ordered CdS0.25Se0.5Te0.25 (space group I-42m) | SCAN+rVV10 | V/N: 29 Å³ per atom
Ni5PdSi3 (space group Amm2) | OFR2 (remark: doubtful: it includes the strain energy of another functional's geometry) | formation energy from the elements: -0.5 eV per atom
SrCu2GeSb2 (space group P-3m1), +2% equibiaxial strain in (0001), other strain components zero | r2SCAN | average DOS within approximately ±0.2 eV of the Fermi level: 0.112 states/eV per atom | E(ε) − E(0): 8.368 meV per atom | direction-averaged in-plane stress σip (positive for tension): 2.795 GPa
Be2CdSe3 (space group Cc) | HSE06 | calculated Eg: 3.4 eV
C28H30O2S2 (space group P-1), at p = 2 GPa | r2SCAN+D3(BJ) | lowest optical-branch frequency at the BZ center (negative for an imaginary mode): 48.93 cm^-1
Nb2ZrSe4Te2 (space group P-3m1) | LDA | average DOS within approximately ±0.2 eV of the Fermi level: 0.562 states/eV per atom
MnSb4Se7 (space group C2/m), ferromagnetic alignment | PBEsol | largest single-site spin moment (m_max): 4.091 μ_B
ordered Cd0.5Hg0.5GeP1.5As0.5 (space group P1) | PBEsol | formation energy from the elements: 0.0 eV per atom